crystal  space group  method  result
Al3YO6  C2/m  r²SCAN  lattice parameter a 10.68 Å; cell length b 3.255 Å; unit-cell edge length c 6.862 Å; crystallographic density Dx 3.889 g/cc; mean distance to the closest neighbouring atom 1.830 Å; interaxial angle β in the conventional cell 107.8 °
Cd7S4Se3  R3m  PET-MAD-S 1.6+D3(BJ) (machine-learned potential)  min. optical phonon freq. at Γ (imag. as negative) 19.05 1/cm